compound	space group	method	computed band-gap energy [eV]	expt.
CrTcSbO6	P4_2nm	r2SCAN+U	1.13	-
Zr6SiSb2	P-62m	DFT-PBE	0.00	-
Li2SiAs2	P2_12_12_1	hybrid DFT (HSE06)	2.00	-
silicon(IV) oxide	I-42d	hybrid DFT (HSE06)	7.72	SiO2 (phase not stated): band gap 9.1 eV (298 K)
LiGaSnSe4	I-4	DD-RSH-CAM with spin-orbit coupling	2.99	-
AuIn2	Cmce	DFT (r2SCAN)	0.00	AuIn2 (Fm-3m): band gap 0 eV (a metal, no gap)
TlZn3GaO6	R3m	hybrid DFT (HSE06)	2.06	-
Ra2PdTeO6	Fm-3m	hybrid DFT (HSE06)	1.33	-
barium sulphate	I4_1/amd	DD-r2SCANH with spin-orbit coupling	9.83	-
MgThN2	R-3m	DFT (r2SCAN)	2.08	-
RbSc2SbS5	Fmmm	DFT (r2SCAN)	1.28	-
KBF4	P4/n	DFT (r2SCAN)	9.10	-